formula; space group; functional; remark; result
Mg6 O8 Sn1; Fm-3m, no. 225; r2SCAN; -; formation energy from the elements -2.7 eV/atom
Nb1 Ru3 Ti1 W1; P4mm, no. 99; TM; -; D(E) averaged from about 0.2 eV below to about 0.2 eV above EF 0.929 states/eV per atom
Mn3FePt4; P4/mmm; rVV10; not the ground state; "orbital magnetic moment μL of the most magnetic species 0.038 μB; VRH Poisson's ratio 0.312; aggregate compressional wave velocity VP 4.374 km/s; transverse sound velocity vt of the polycrystalline aggregate 2.288 km/s; Debye temperature from elastic constants 308.4 K"
N2 Sc3 Sn1; P6₃/mmc, no. 194; HISS; -; calculated band gap 0.0 eV
Hg2 S4 Se1 Zn3; I-4m2, no. 119; PET-MAD-S 1.6 (machine-learned potential); -; "elastic constant C44 29.71 GPa; VRH Poisson's ratio 0.343; aggregate compressional wave velocity VP 3.978 km/s; transverse sound velocity vt of the polycrystalline aggregate 1.942 km/s; Debye temperature from elastic constants 229.6 K"
Al1 Co1 Ti3 W1; Amm2, no. 38; PET-OMat-S (machine-learned potential); without LO-TO splitting; highest-frequency Γ mode without LO–TO splitting 346 cm-1
InAl4P4Sb; R3m; HSE06; -; calculated Eg (direct) 1.437 eV
SbTeO; I4/mmm; optB86b-vdW; doubtful: it includes the strain energy of another functional's geometry; formation energy from the elements -0.7 eV/atom